First-principles data

According to HSE, a gallium atom occupying a gold lattice site (GaAu) (site 1 of 3) in Au4Ca3 in R-3 (on 1 of 16 sublattice sites) has an electronic DOS in a window of about ±0.4 eV centered on the Fermi energy of 0.375 states/eV per atom.
According to GGA-PBEsol, a neutral silver antisite on the cobalt site (AgCo) in AgCoTi4 in P4/mmm (24-atom supercell) has an electronic DOS in a window of about ±0.4 eV centered on the Fermi energy of 0.726 states/eV per atom, a spin polarisation in the vicinity of the Fermi level of 1.19 % and a maximum spin magnetic moment on a single atom of 0.529 Bohr magnetons.
According to HSE12, the (110) surface of CoSn4 in I41/acd (8.7 Å film) has an electronic DOS in a window of about ±0.2 eV centered on the Fermi energy of 0.236 states/eV per atom.
According to BLYP, the (110) facet of Ag5Pt3 in P4/mmm (4.0 Å thick film) has a computed bandgap of 0.00 eV.
At the vdW-DF-C09 level, a slab model of the (10-10) surface of AlAg5 (approximately 9 Å in thickness, {11-20}-oriented in the parent hexagonal frame, copper in place of the outermost silver) shows a work function of 4.51 eV.
According to r²SCAN, Hf2CSb in P63/mmc has a heat of formation of -0.86 eV atom⁻¹.
At the BEEF-vdW level, a cadmium atom occupying a magnesium lattice site (CdMg) in ZnNiHfMg in F-43m (on 1 of 8 sublattice sites) shows an electronic DOS in a window of about ±0.4 eV centered on the Fermi energy of 0.549 states/eV per atom.
According to GGA-PBEsol, Ta3S4 in P63/m has a heat of formation of -1.12 eV atom⁻¹.
According to r²SCAN, As substituting for Po in Ba2CdPoO6 in Fm-3m (1 in 4) has a substitution energy of -0.56 eV.
According to GGA-PBEsol, Nb2Cu3O8 in P-1 (remark: not the ground state) has a mean atomic volume of 11.4 Å3/atom.
According to r²SCAN, Ta4Ti2SnPb in C2 has an electronic DOS in a window of about ±0.4 eV centered on the Fermi energy of 1.065 states/eV per atom and a mixing enthalpy with respect to F4132 Ti6SnPb and F4132 Ta6SnPb of 14.76 meV atom⁻¹.
According to HSE, ScZrRuCo in F-43m (remark: doubtful: it includes the strain energy of another functional's geometry) has a heat of formation of -0.52 eV atom⁻¹.